First-principles data

Crystal, Space group, Method, Formation energy [eV per atom]
LiInSnSe4, I-4, r²SCAN+rVV10, -0.7
K₄Na₂Si₆O₁₅, "C2/c, #15", r²SCAN, -2.7